Simulation summary

DFT-r2SCAN gives PbYb (P4/mmm) a plasma energy (a) of 5.7 eV and a plasma energy (c) of 3.1 eV.
DFT-PBEsol gives CsCl-type AgGd a plasma energy (carriers by spin, each) of 2.9 eV, a states at Fermi level (carriers by spin, each) of 0.36 per eV per atom, an electron phonon coupling lambda (carriers by spin, each) of 0.30 and a transport electron phonon coupling (carriers by spin, each) of 0.33.